With r²SCAN ΔSCF, we obtain for amorphous In-Zn mixed oxide with a molar In-to-Zn ratio of 1:5 (defect-free, quenched sample 5) (remark: such values missed their lab check; a learned potential made the glass) a change in mean BE(O 1s) − mean BE(In 3d) vs. crystalline In₂O₃ of 0.03 eV and a change in mean BE(O 1s) − mean BE(Zn 2p) vs. crystalline ZnO of -0.42 eV.
With r²SCAN ΔSCF, we obtain for a-In–Ga–Zn–O with cation ratio In:Ga:Zn = 3:2:1 (defect-free, quenched sample 5) (remark: such values missed their lab check; a learned potential made the glass) a change in mean BE(O 1s) − mean BE(In 3d) vs. crystalline In₂O₃ of 0.09 eV, a shift in mean XPS binding energy difference (O 1s − Ga 2p), referenced to crystalline β-phase Ga₂O₃ of -0.33 eV and a change in mean BE(O 1s) − mean BE(Zn 2p) vs. crystalline ZnO of -0.35 eV.